Computed values

hexagonal La<sub>2</sub>O<sub>3</sub>, vacancy-assisted diffusion of substitutional Sn on La sites, path: the lowest for long-range travel within one plane, charge -2 / GGA-PBEsol (remark: a rival form or path lies close; depends on the cell's size; not checked against measurements) / minimum eigenvalue of ΔP<sub>ij</sub> = P<sub>ij</sub>(saddle) − ⟨P<sub>ij</sub>(ground state)⟩, averaged over orientations, P being the elastic dipole tensor (positive for expansion): 2.4 eV / middle eigenvalue of ΔP = P<sub>saddle</sub> − ⟨P<sub>ground</sub> state⟩, with ⟨ ⟩ the average over orientations (positive for lattice expansion): 11.6 eV / maximum eigenvalue of the elastic dipole difference P<sub>saddle</sub> − ⟨P<sub>gs</sub>⟩, with ⟨ ⟩ the average over orientations (positive = expansive): 18.4 eV
ZnInGaO<sub>4</sub> (space group #160), Nb at the Ga position / r2SCAN with HSE06 band edges + a polaron self-interaction correction / zero-phonon line for hole capture in charge state +1: 2.81 eV / structural relaxation energy after a defect of charge +1 captures a hole: 0.86 eV / average phonon energy for hole capture in charge state +1: 78 meV / lower bound on the Huang–Rhys factor S for hole capture in charge state +1: 11.1 / classical hole capture barrier from the configuration coordinate diagram (initial charge +1): 1.10 eV / photoluminescence linewidth at 300 K for recombination of a valence-band hole with the defect in charge state +1: 0.64 eV
organosilicate glass (SiCOH) with 25% of the bridging O atoms replaced by CH<sub>2</sub> (Si<sub>32</sub>C<sub>16</sub>O<sub>48</sub>H<sub>32</sub> supercell), one Kr atom, migration bottleneck in a single cell, within a ring of 12 Si, 3 C and 9 O, nearest atom of the unperturbed glass 1.58 Å from the center, Kr–H the shortest contact at 2.45 Å / r2SCAN on r2SCAN+rVV10 geometries (remark: not checked against measurements; the glass is a bond-switching model) / gas permeation barrier, taken as the maximum insertion energy along the easiest path through the glass with respect to the free gas: 0.75 eV / percolation barrier for diffusion through the glass, measured from the deepest site: 0.85 eV
solid C13H36Si4 (SMILES C[Si](C)(C)C([Si](C)(C)C)([Si](C)(C)C)[Si](C)(C)C), crystal of discrete molecules, P213, 4 f.u. per primitive cell / rev-vdW-DF2 (remark: this method missed its lab check on differences between like compounds; melting and decomposition are ignored; this functional's sublimation energies depend on the pseudopotentials) / log10 of the vapor pressure in Pa at 25 °C: -2.7 / log10 of the vapor pressure in Pa at 75 °C: -0.1 / log10 of the vapor pressure in Pa at 125 °C: 1.8 / log10 of the vapor pressure in Pa at 175 °C: 3.3 / T<sub>sub</sub> at a vapor pressure of 1 Torr: 408 K
wurtzite GaN, complex formed by As at the N position and As at the N position, in the q = 0 charge state / r²SCAN (remark: such values missed their lab check) / N 1s initial-state CLS (binding-energy scale, perfect-crystal reference) of one atom at a distance of 2.9 Å from the defect centre: -0.10 eV / N 1s binding-energy shift from the defect-free crystal in the initial-state approximation (average of 2 atoms 3.6 Å from the defect center): -0.01 eV / average initial-state N 1s core-level shift (CLS, binding-energy scale) from pristine bulk for 3 atoms in the shell 4.3 Å from the defect center, lower in value of the shell's 2 environments: -0.05 eV / initial-state ΔE<sub>B</sub>(N 1s) w.r.t. perfect crystal (avg. of 2 atoms at r = 4.3 Å from defect center, higher-valued of 2 site types at this r): 0.01 eV
GaAs (space group #216), substitutional Te on the As site at the As-core 90° Shockley partial, Burgers vector 1/6⟨112⟩, line along ⟨110⟩, glide plane (111), core structure: glide set, with the double-period reconstruction, one defect per 16.0 Å of line / HSE06 on r2SCAN geometries (remark: the same calculation in r2SCAN missed its lab check in Si; includes the potential of a charged line, which depends on the cell) / E<sub>b</sub> to the dislocation (E<sub>b</sub> > 0 attractive), E<sub>F</sub> at midgap, q<sub>core</sub> = -1, q<sub>bulk</sub> = +1: 0.21 eV / segregation energy to the dislocation for charge state +1, sign chosen so that positive means attraction: -0.06 eV
t-Te, C at a substitutional site / DD-RSH-CAM (remark: an unsure finite-size correction; a charge may not be stable; spin-orbit coupling matters here, and is left out; this method missed its lab check) / (0/−) acceptor level above the valence band: 0.11 eV / (0/−) acceptor level below the conduction band: 0.33 eV / (−/2−) double acceptor level above the valence band: 0.23 eV / (−/2−) double acceptor level below the conduction band: 0.21 eV
Cu (space group #225), randomly distributed O interstitials, concentration of 2.9 per 100 host sites, no thermal vibrations, isotropic average / PBEsol + Kubo-Greenwood (remark: not checked against measurements) / ρ<sub>res</sub>: 18.5 μΩ·cm / concentration-normalised residual resistivity of the defects: 6.4 μΩ cm per % of sites
gas-phase dissociation Si(NMe2)(OMe)3⁺ → Si(NMe2)(OMe)2⁺ + OCH3 / ωB97M-V//ωB97X-D3(BJ) (remark: not checked against measurements) / E<sub>diss</sub> at 0 K: 3.11 eV
one Ni atom on free-standing monolayer h-BN with a 21.8° tilt boundary of pentagons and heptagons, with N-N bonds / r2SCAN+rVV10 (remark: this method missed its lab check) / −ΔE<sub>ads</sub> at the most stable site, relative to the free atom: 2.05 eV / transition-state energy for penetration relative to the free atom: -0.14 eV / relative energy of the deepest site (zero: Ni atom in its bulk): 2.80 eV / transition-state energy for passing through the sheet, relative to bulk Ni: 4.71 eV / energy of the lowest-energy site referenced to the adatom on the pristine sheet: -1.39 eV / transition-state energy for passing through the sheet, relative to an adatom on the pristine sheet: 0.52 eV
monoclinic HfO<sub>2</sub> (space group #14), complex formed by Sn at the Hf position and a vacancy on the O sublattice, O site with Hf coordination number 3 and average bond distance 2.08 Å, supercell moment 1 μB for charge -1, 0 μB for charge -2 / HSE / ΔQ (-1/-2): 2.14 amu^½ Å / max. atomic displacement, -1/-2: 0.14 Å
the aqueous cleavage of the Si-N bond of SiF2-NH in the ring SiF2NH(SiH2NH)2 (a cluster model of silicon nitride) by HF with H3O⁺, 3 further explicit waters, etchant at 1 mol/L, its parts already together, associative path / B3LYP-D4/C-PCM (remark: this method missed its lab check; rough, as its top isn't a saddle; ωB97M-V's Si-N barriers are far below those from measured etch rates) / rise in G at 25 °C evaluated between the same two points as the ωB97M-V barrier: 24.2 kJ/mol
Si2Cl6 adsorbed on bare rutile SnO2(110), coverage 0.78 per nm², reacted: split into SiOCl3 (with O from the surface, unbound), SiCl2 (on O) and Cl (on Sn), 1 Si-Si and 1 Si-Cl bonds opened / rev-vdW-DF2//r2SCAN+rVV10 (remark: not checked against measurements; electrons probably enter the slab's conduction band, so it's sensitive to the cell and method; depends on the slab's thickness; other products may be lower) / ΔE<sub>ads</sub>, reactive, from the gas phase (exothermic < 0): -5.17 eV
corundum (Al<sub>2</sub>O<sub>3</sub>), Cr at the Al position, charge 0, spin 3/2, about C3 symmetry, nucleus: Al with 6 O at 1.85 to 1.98 Å, 3.53 Å from the atom with the most spin, mean of 3 alike / HSE (remark: the isotropic part lacks core polarization) / principal ²⁷Al hyperfine coupling of smallest magnitude: 1.65 MHz / ²⁷Al principal hyperfine constant A<sub>ii</sub> (middle in magnitude): 1.69 MHz / largest-magnitude principal component of A(²⁷Al): 3.43 MHz
bare Ru(0001), bis(ethylcyclopentadienyl)ruthenium adsorbed on a full inhibitor layer of chlorotrimethylsilane (bound by SiMe3Cl → SiC3H8Cl* + ½ H2; 1.9 per nm²), 1.57 nm² cell, gas at 10 Pa / transition-state theory on r2SCAN+rVV10 (remark: not checked against measurements; with estimated vibrations) / log10(equilibrium coverage) of the molecularly adsorbed species at 250 °C, as a fraction of sites and with reactions neglected: -1.6
Cl substituting for Zr in an isolated β-ZrNCl monolayer / r2SCAN+rVV10 / thermodynamically stable charge state with the Fermi level at mid-gap: -1 e
gas-phase reaction GaH3 → GaH + H2 / PBE0-D3(BJ) (remark: not checked against measurements) / enthalpy change of the reaction at 298 K: 77.3 kJ/mol / ΔrS(298 K, 1 bar): 112 J/(mol K)
(NH<sub>2</sub> + H)/Si(100)-(2×1) (one pair per dimer, all NH<sub>2</sub> on one side of the row), Hf atom (in Cl3Hf; bonded to 3 Cl, and to 2 N of the surface) of the adsorbed product of the step N-H* + HfCl4 → N-HfCl3* + HCl, θ = 0.85 nm⁻² / HSE06 ΔSCF on r2SCAN+rVV10 geometries (remark: its lab check passed, but had no case like this; its calibration, in a metal, may not carry over; the product may have lower forms; less sure, as electrons probably drifted into a level that the hole pulls down; less sure for a transition metal in a compound) / Hf 4f7/2 core-level binding energy (CLBE, from the surface's pre-adsorption vacuum level, aligned to one measured peak): 20.77 eV
the gas-phase ion-pair formation e⁻ + Zr(SiH3)4 → Zr(SiH3)3⁺ (rearranged) + SiH3⁻ + e⁻ / PBE0-D3(BJ)//ωB97X-D3(BJ) (remark: not checked against measurements) / thermochemical threshold E<sub>th</sub>(0 K): 6.60 eV
clean TiN(100), reaction [C4H7O]* + MoCl5 → Cl* + [C4H7O]MoCl4* at a full inhibitor layer of butanal (bound by butanal → C4H7O* + ½ H2; 5.6 per nm²), 1.78 nm² supercell, gas pressure 10 Pa / transition-state theory on rev-vdW-DF2//r2SCAN+rVV10 (remark: not checked against measurements; each molecule is taken to wait as the bound ion; from a constrained structure, not a true saddle; the top may be a constrained point on the way into the layer; with estimated vibrations) / log10 of the reaction probability per impingement at T = 400 °C: -10.4
[Al(H<sub>2</sub>O)<sub>6</sub>]^3+ + C<sub>2</sub>H<sub>6</sub>O<sub>7</sub>P<sub>2</sub>^2- = [Al(C<sub>2</sub>H<sub>6</sub>O<sub>7</sub>P<sub>2</sub>)(H<sub>2</sub>O)<sub>5</sub>]^+ + H<sub>2</sub>O (aqueous), ligand, in any protonation state: 1-hydroxyethane-1,1-diphosphonate / ωB97M-V/SMD//B3LYP-D4 with no outer waters (remark: this method missed its lab check; the method's mean absolute error on like measurements is 8.1 log units) / log10 of the complex formation constant at 25 °C: 21.1 / standard molar Gibbs energy of reaction at 25 °C: -120.2 kJ/mol
Be-alloyed rock-salt MgO containing 2 Be in place of Mg per 16 formula units, one quasi-random cell, (001) film clamped to the lattice of VN, space group P1, pseudocubic axes a ≤ b / DFT-LDA (remark: the same calculation in PBEsol on the r2SCAN+rVV10 structure missed its lab check) / electronic dielectric constant along a: 3.10 / ε<sub>∞</sub> along b: 3.13 / optical dielectric constant along the c axis: 3.16
O–N bond scission in adsorbed NO on Ir(111) with an O precoverage of 9.7 × 10^14 cm⁻², cell cross-section 1.03 nm^2 / RPBE//rev-vdW-DF2 (remark: the layer rearranges into a higher form than its reference, and a lower one may exist; the barrier may be too high, as the path starts above the reactants' lowest state; the search may have missed a lower arrangement of the layer) / energy barrier for the surface reaction from the adsorbed initial state: 2.56 eV / reverse barrier referenced to the products adsorbed separately: 1.20 eV
gas-phase DEA reaction GeH<sub>2</sub>Br + e⁻ → GeH<sub>2</sub> + Br⁻ / PBE0-D3(BJ)//ωB97X-D3(BJ) (remark: not checked against measurements) / thermochemical threshold E<sub>th</sub>(0 K): -0.66 eV